Computed values

Crystal  Functional  Remark  Result
the reaction CH3C(C)CC(CH3)CHO* → CH3C(C)CC(CH3)CO* + H* on Ru(10-11)  harmonic transition-state theory on rev-vdW-DF2  this method missed its lab check on barriers  log10 of the forward rate constant in s⁻¹ (200 °C) 12.5; log10 of the forward rate constant in s⁻¹ (300 °C) 12.7; log10 of the forward rate constant in s⁻¹ (400 °C) 12.8; log10 of the backward rate constant in s⁻¹ (300 °C, per site at unit coverages) 7.3
dissociation step *Al(CH$_{3}$)Br$_{2}$ → *AlBr$_{2}$ + *CH$_{3}$ on the (111) facet of Mo  harmonic transition-state theory on rev-vdW-DF2  this method missed its lab check on barriers  log10 of the forward rate constant in s⁻¹ (200 °C) 7.0; log10 of the forward rate constant in s⁻¹ (300 °C) 8.0; log10 of the forward rate constant in s⁻¹ (400 °C) 8.6; log10 of the backward rate constant in s⁻¹ (300 °C, per site at unit coverages) 8.3; log10 of the reaction probability per collision from the gas (300 °C) 0.0